Relaxed structures from a DFT study of a free-standing (110) film of 8 cation layers cut from monoclinic (P21/c) ZrO2; with 3 × (O added as a peroxide) on each face per 39 Å² cell

They can include metastable forms, forms that only their symmetry keeps from distorting, and reference structures, such as a clean host or a free molecule. Many lattices were held, and may come from another functional. Learned potentials proposed many of the starting structures, and made any amorphous part.

A film (38 O and 16 Zr atoms), relaxed in r2SCAN+rVV10:
54
Lattice="5.2913 0 0 -0.8144 7.2829 0 0 0 29.3" pbc="T T F"
O -0.295 5.424 6.985
O 2.813 2.922 7.754
O 2.823 1.479 7.947
O -0.06 6.286 8.143
O 0.191 2.165 8.207
O 2.398 6.203 8.152
Zr 4.568 3.977 8.366
Zr 4.582 0.435 8.656
O 3.148 5.547 9.231
O 0.912 4.154 9.605
Zr 1.899 2.324 9.736
Zr 1.234 6.082 10.075
O 0.718 0.499 10.221
O 3.703 3.304 10.183
O 3.339 0.555 10.359
O -0.264 5.534 11.707
O 1.871 2.718 11.826
O 2.381 5.611 11.768
Zr 4.624 0.023 12.009
Zr 3.712 3.83 12.153
O 4.556 2.004 12.55
O 1.13 0.305 13.141
Zr 1.133 5.733 13.504
Zr 1.087 2.304 13.676
O 2.965 6.898 13.824
O -0.154 4.084 13.89
O 2.497 4.008 13.958
O 2.377 1.845 15.344
O 5.026 1.773 15.43
O 1.114 6.224 15.489
Zr 3.783 3.559 15.639
Zr 3.735 0.116 15.799
O 3.76 5.558 16.183
O 0.315 3.846 16.771
Zr 1.172 2.022 17.157
Zr 0.29 5.807 17.322
O 2.95 3.183 17.461
O 2.484 0.267 17.557
O 5.166 0.302 17.591
O 1.583 5.404 19.043
O 1.184 2.513 19.146
O 4.265 5.302 19.081
Zr 2.991 7.069 19.178
O 4.028 1.788 19.611
Zr 2.94 3.544 19.575
O 1.994 0.307 20.395
Zr 0.318 5.621 20.756
Zr 0.37 1.745 20.931
O 4.015 7.032 20.945
O 4.656 3.765 21.108
O 1.98 4.388 21.389
O 2.123 2.942 21.489
O 1.102 7.276 21.837
O 4.754 2.944 22.315
